DFT results

[ωB97X-D3(BJ)] the gas-phase ligand exchange Ni(CH3)Cl + Al(CH3)3 → Ni(CH3)2 + Al(CH3)2Cl: length of the new aluminum–chlorine bond in the second reaction product = 2.11 angstrom, MBO of the newly formed Al–Cl bond in product 2 = 1.14, Al Hirshfeld charge (product 2) = 0.58 e